Simulation summary

compound & symmetry & case & theory & result \\
\hline
zirconium antimonide (Zr5Sb3) & P6_3/mcm & ISPIN = 1 & r²SCAN & ΔEf -0.76 eV atom⁻¹ \\
WOBr4 (tungsten oxytetrabromide) & I4 & - & r2SCAN+rVV10 & density ρ 5.49 g/cm3; energy relative to competing phases -31 meV/atom; cohesive energy of the solid 3.86 eV atom⁻¹ \\
Zn(SCN)2 & I-4 & - & HSE06 & calculated band gap Eg 5.31 eV \\
calcium carbide (Ca2C3) & Pnnm & - & r²SCAN & density ρ 2.27 g/cm3; energy relative to competing phases 32 meV/atom; cohesive energy of the solid 5.65 eV atom⁻¹ \\
Ag2AlBS4 & I-4 & - & r²SCAN & calculated band gap Eg 2.56 eV \\
B1 P1 S6 Zn2 & C2 & - & HSEsol & calculated band gap Eg 3.33 eV \\
BaSrP4N8 & Imm2 & - & r²SCAN & cell volume per atom 12.6 A^3/atom \\
LiNiO2 & P21/c & - & r2SCAN+U & magnetic moment per atom 0.00 μB per atom \\
strontium yttrium cobalt oxide (Sr3YCo2O8) & Amm2 & - & r²SCAN & max. atomic moment 2.72 μB; magnetic polarization J 0.33 T \\
MgGa2Te4 & I-4 & - & r²SCAN & magnetic moment per atom 0.00 μB per atom \\
Ta2Mo3B4 & P-6m2 & - & PBE & ΔEf -0.56 eV atom⁻¹ \\
intermetallic TiPd2 & Immm & - & r²SCAN & density ρ 9.51 g/cm3; energy relative to competing phases -11 meV/atom; cohesive energy of the solid 4.94 eV atom⁻¹; electronic density of states at the Fermi level N(EF) 0.46 per eV per atom \\
intermetallic Fe2HfAl & Fm-3m & - & r²SCAN & calculated band gap Eg 0.00 eV \\
intermetallic YZn3 & Pnma & - & PBE & density ρ 6.39 g/cm3; energy relative to competing phases -6 meV/atom; cohesive energy of the solid 2.25 eV atom⁻¹; electronic density of states at the Fermi level N(EF) 0.47 per eV per atom \\
RbCrS2 & R-3m & start: HSE06 & spin-polarised G0W0@HSE06 & HSE06+G0W0 offset of the lowest empty d level above the conduction band minimum 0.00 eV \\
Cl1 Cs1 O6 Sb4 & P6/mmm & - & r2SCAN+rVV10 & cell volume per atom 22.6 A^3/atom \\